α-Al₂O₃ (space group R3̄c, no. 167), Zn-F pair (ZnAl–FO), charge -1, spin 1/2, about C1 symmetry, nucleus: Al with 6 O at 1.85 to 1.98 Å, 4.71 Å from the atom with the most spin / HSE06 (remark: this charge is never the stable one) / aluminum-27 nuclear quadrupole coupling eQV_zz/h 2.13 MHz / asymmetry parameter η 0.36 / net spin within the atom's Voronoi cell 0.009 electrons / s contribution to the site's PAW-sphere spin magnetisation 0.005 electrons / p-orbital spin population in the atom's PAW sphere 0.003 electrons / d contribution to the site's PAW-sphere spin magnetisation 0.001 electrons
AlN, C-C pair (CN–CN), charge +1, spin 1/2, about Cs symmetry, nucleus: Al with 3 N at 1.89 Å and 2 C at 1.94 to 2.30 Å, 1.94 Å from the atom with the most spin / DD-PBE0 on HSE06 geometries (remark: this charge is never the stable one) / aluminum-27 nuclear quadrupole coupling eQV_zz/h 3.26 MHz / net spin within the atom's Voronoi cell 0.007 electrons